Calculated properties

Formula; Symmetry; System; Method; Remark; Result
transition structure for forming Al(C2H4)(C2H5)2 and NH3 from Al(C2H5)3 and NH2 by gas-phase abstraction; -; along the doublet reaction coordinate; ωB97X-D3(BJ); -; "d(C–H) of the breaking bond 1.31 Å; breaking-bond C-H MBO 0.61; incipient N–H bond distance 1.45 Å; Mayer bond order of the incipient N···H bond 0.31"
amorphous In-Ga-Zn oxide (In:Ga:Zn = 1:2:1); -; "Ga atom (bonded to 5 O; 3.87 Å from the defect) at an O vacancy holding two H (charge 0; as two H on metals; the missing O was bonded to 2 Ga and 1 Zn; nearest metals Ga at 1.7 Å, Zn at 2.6 Å, Ga at 2.6 Å, Ga at 3.1 Å and Ga at 3.1 Å)"; r2SCAN; "such values missed their lab check; a learned potential made the glass; includes a lasting rearrangement of the glass"; "NQCC C_Q for Ga-71 14.4 MHz; EFG asymmetry parameter η 0.86"
O vacancy with added F near the interface of SiO2 on the polar faces of 4H-SiC; -; depth 0.7 Å from interface 2 into amorphous SiO2, 4H-SiC C face (000-1); r2SCAN; "one site in one model; not checked against measurements"; binding energy with respect to atomic F (positive = exothermic binding), q = +1 → +1 5.38 eV
reaction Rh(EtCp)(cod)* → Rh(cyclo[C(CHCH3)CHCHCHCH])(cod)* + H* on Rh(100); -; cod: 1,5-cyclooctadiene; r²SCAN+rVV10//rev-vdW-DF2; "this method puts whole depositions too far uphill; an adsorbed state has a lower form, perhaps behind a barrier; an adsorbate's ring lies on the surface, and has nearly left its metal"; reaction energy relative to isolated adsorbed species, without coadsorbate interactions -2.38 eV
hafnia; Pca2_1, orthorhombic; Ti_Hf-V_O complex, charge -1, spin 1/2, on the O site with 4 Hf at a mean 2.18 Å, about C1 symmetry, nucleus: O with 3 Hf at 2.09 to 2.25 Å and 1 Ti at 2.13 Å, 2.13 Å from the atom with the most spin; r²SCAN on HSE06 geometries; "the electron may be partly the host's own; in a test radical the isotropic part was over 25% off the all-electron value"; "¹⁷O hyperfine coupling (Axx + Ayy + Azz)/3 -2.46 MHz; axial component of the ¹⁷O hyperfine tensor, (A∥ − A_iso)/2 -2.51 MHz"
gaseous NbCl5(OMe2); -; name: pentachloro(dimethyl ether)niobium; binary-encounter-Bethe (BEB) theory on G0W0 levels//ωB97X-D3(BJ); not checked against measurements; "Maxwellian-averaged ionization rate coefficient at an electron temperature of 2 eV 5.9e-16 m³/s; Maxwellian-averaged ionization rate coefficient at an electron temperature of 3 eV 5.6e-15 m³/s; Maxwellian-averaged ionization rate coefficient at an electron temperature of 5 eV 3.9e-14 m³/s; Maxwellian-averaged ionization rate coefficient at an electron temperature of 10 eV 2.1e-13 m³/s"
gas-phase ion-pair formation e⁻ + Te(NMe2)(OH) → Te(OH)⁻ + NMe2⁺ (rearranged) + e⁻; -; -; ωB97M-V//ωB97X-D3(BJ); not checked against measurements; thermochemical threshold Eth(0 K) 5.92 eV
amorphous Ga-Zn oxide (Ga:Zn = 1:2); -; "O atom (bonded to 3 Zn; 3.18 Å from the defect) at an O vacancy with one H 2.4 Å away (charge -1; as H on metal; the missing O was bonded to 1 Ga and 3 Zn; the metals nearest to the vacant site are Zn at 1.6 Å, Ga at 1.8 Å, Zn at 2.0 Å, Zn at 2.5 Å and Zn at 3.5 Å)"; HSE06 on r²SCAN geometries; "such values missed their lab check; a learned potential made the glass; metals trap two of the electrons, and in HSE06 such forms are almost never as stable as charge +1"; NQCC C_Q for ¹⁷O 5.09 MHz
gas-phase reaction Ta(NH2)2F3 + NH3 → Ta(NH2)3F2 + HF; -; -; transition-state theory with Eckart tunneling on r²SCAN-D4//ωB97X-D3(BJ); the same calculation in ωB97M-V missed its lab check on rates; "log10 rate constant (cm3 molecule-1 s-1, 100 °C, high-P limit) -23.5; log10 rate constant (cm3 molecule-1 s-1, 200 °C, high-P limit) -20.7; log10 rate constant (cm3 molecule-1 s-1, 300 °C, high-P limit) -19.2; log10 rate constant (cm3 molecule-1 s-1, 400 °C, high-P limit) -18.3"
zircon (ZrSiO4); -; Pd_Si; DD-RSH-CAM; -; "zero-phonon line (ZPL) for hole capture at q = -2 4.20 eV; dFC (hole capture, initial charge state -2) 1.16 eV; avg. phonon energy (h⁺ capture at q = -2) 71 meV; lower bound to the Huang-Rhys S factor for hole capture at a centre in charge state -2 16.4; crossing-point barrier for nonradiative multiphonon hole capture by the center in charge state -2 2.01 eV; luminescence band maximum for radiative capture of a hole by the defect with charge -2 3.05 eV"
polar orthorhombic (Pca21) ZrO2 with La on 6.25% of the cation sites and compensating vacancies on 1.56% of the O sites; -; (111) film at +1% biaxial strain, one quasi-random Zr30La2O63 cell, lowest unconstrained path found for polarization reversal in 32 formula units; r2SCAN; not checked against measurements; ferroelectric switching barrier 36.9 meV per formula unit
gallium nitride; -; Fe_Ga-V_Ga complex, spin-polarized, total moment 2 μB at charge state 0 and 3 μB at charge state -1; HISS; "the spin is unsure; may be a broken-symmetry spin state; such values missed their lab check"; "Eem^vert (e⁻ capture, initial q = 0) 1.49 eV; vertical absorption energy for exciting an electron from the defect at charge -1 to the conduction band 2.89 eV; Eem for hole capture at q = -1 (vertical, if radiative) 1.17 eV; vertical absorption energy for exciting a valence band electron to the defect at charge 0 2.57 eV"
a-InZnO (In:Zn = 2:1); -; "Zn atom (bonded to 5 O; 2.36 Å from the defect) at interstitial H (charge -1; as a hydroxyl; nearest metals Zn at 2.4 Å, Zn at 2.5 Å, Zn at 2.5 Å, Zn at 2.6 Å and In at 3.0 Å)"; LAK on r²SCAN geometries; "such values missed their lab check; a learned potential made the glass; it may ionize in a larger cell; metals trap two of the electrons, and in HSE06 such forms are almost never as stable as charge +1"; ⁶⁷Zn quadrupole coupling constant (C_Q) -11.8 MHz
ZrO2 in space group Pca2₁ (No. 29); -; -3% biaxially strained (011) film, homogeneous polarization reversal, O ions traversing the metal planes, Pbcm path; HSE06 on r²SCAN+rVV10 geometries; -; theoretical bandgap (at the transition state) 5.7 eV
Ti5Si3; P63/mcm; added W atom, having taken the site of one Si, which it pushed off; r2SCAN; -; "W site moment, m(W) 0 μ_B; Ω_rel 17.8 Å^3; nearest W–Ti separation 2.64 Å; nearest W–Si separation 2.83 Å"
a-In–Ga–Zn–O with cation ratio In:Ga:Zn = 2:1:3; -; nearest metal to an H on metal at an O vacancy holding one H (charge +1); r²SCAN ΔSCF; "not checked against measurements; a learned potential made the glass"; intersite spread in the chemical shift of the Ga 2p photoelectron binding energy (1σ, restricted to the 4 sites where that atom is Ga) 0.11 eV
a-InZnO (In:Zn = 1:2); -; "O atom (neighbours In at 2.10 Å (which has 4 O), Zn at 2.10 Å (4 O), In at 2.14 Å (5 O), In at 2.59 Å (5 O); 2.38 Å from the defect) at an O vacancy with one H 2.4 Å away (charge 0; as H on metal; the missing O was bonded to 2 In and 1 Zn; the metals nearest to the vacant site are In at 1.8 Å, Zn at 1.8 Å, In at 2.4 Å, In at 3.1 Å and Zn at 3.7 Å)"; LAK on r²SCAN geometries; "not checked against measurements; a learned potential made the glass; this form is never the stable one in HSE06"; "¹⁷O isotropic hyperfine coupling constant -47.1 MHz; smallest-magnitude ¹⁷O A-tensor principal component -38.4 MHz; principal ¹⁷O HFCC (middle in magnitude) -38.7 MHz; ¹⁷O hyperfine tensor eigenvalue of greatest magnitude -64.3 MHz"
bare MgO(100) surface; -; "Cl atom (bonded to Si, and to Mg of the surface; Cl-Si 2.29 Å, Cl-surface Mg 2.49 Å; one of 2 alike) of intact adsorbed SiHCl3, at a coverage of 0.71/nm²"; r²SCAN ΔSCF on r²SCAN+rVV10 geometries; "not checked against measurements; a bond of the surface opens"; "Cl 2p3/2 core-electron binding energy shift (ΔCEBE) relative to Cl bound to Si in an isolated SiHCl3 molecule -3.41 eV; initial-state contribution to the Cl 2p3/2 core-level shift relative to Cl bonded to Si in gas-phase SiHCl3 -2.21 eV; final-state component ΔE_final of the Cl 2p3/2 shift from Cl bonded to Si in SiHCl3 gas -1.20 eV"
niobium disilicide; P6_222, hexagonal; Na diffusion via vacancies, Si-site species + V_Si pair, chemical-potential range cut off by elemental precipitation or spontaneous vacancies, stability against other compounds not imposed; r2SCAN; "this method missed its lab check; diffusion in real samples may be far faster"; "diffusion activation energy at the equilibrium vacancy concentration under Nb-rich conditions 2.39 eV; diffusion activation energy at the equilibrium vacancy concentration under Si-rich conditions 3.19 eV"
a-InGaO (In:Ga = 2:1); -; "O atom (bonded to 3 In and 1 Ga; 3.14 Å from the defect) at two interstitial H from a split H2 (charge 0; as one H on metal and a hydroxyl; the metals nearest to either H are In at 1.8 Å, Ga at 2.6 Å, In at 2.7 Å, In at 2.7 Å and In at 2.8 Å)"; HSE06 on r²SCAN geometries; "such values missed their lab check; a learned potential made the glass"; NQCC C_Q for ¹⁷O -2.17 MHz
bare GaAs(110) surface; -; Ta atom (bonded to 5 Cl, and to As of the surface) of intact adsorbed TaCl5, at a coverage of 0.74/nm²; r²SCAN+rVV10; -; "shortest Ta–Cl bond length 2.29 Å; longest Ta–Cl bond 2.42 Å; Ta–As bond length to the surface 2.79 Å; Δz above the uppermost heavy atom of the adsorbate-free surface 2.3 Å"
α-cristobalite SiO2(101) with 4.9 single silanols per nm²; -; "surface Si atom (bonded to 4 O, and to N of the adsorbate; 1.2 Å below the adsorbate-free surface's top heavy atom) beside the adsorbed product of the step O-AlMe2* + N2H4 → O-AlMe(NHNH2)* + CH4 (earlier: AlMe3 monomer binds at O-H and loses Me as CH4), coverage 0.61 per nm²"; r²SCAN+rVV10; the product may have lower forms; "shortest Si–O bond length 1.62 Å; longest Si–O bond 1.74 Å; Si(surface)-N(adsorbate) bond distance 2.07 Å"
amorphous SiO2 on amorphous InGaZnO4 (model 2); -; "Si atom (bonded to 1 F at 1.57 Å and 3 O at 1.61 to 1.64 Å; bonded to the added F; 5.8 Å into the amorphous SiO2 from the other interface) at an O vacancy with added 2 F (charge 0; 5.3 Å into the amorphous SiO2 from the interface) in a stack"; HSE06 ΔSCF; "atoms' shifts narrowly missed their lab check; one small model of the interface; the frozen core made Si's shifts 12% too large in test molecules"; ΔBE(Si 2p) vs. the interior mean of defect-free amorphous SiO2 0.39 eV
a-In–Ga–Zn–O with cation ratio In:Ga:Zn = 5:1:6; -; O atom (bonded to 2 In and 2 Ga at 1.87 to 2.40 Å), undefected host, quenched structure no. 6; HSE06 on r²SCAN geometries; "such values missed their lab check; a learned potential made the glass"; NQCC C_Q for ¹⁷O 3.12 MHz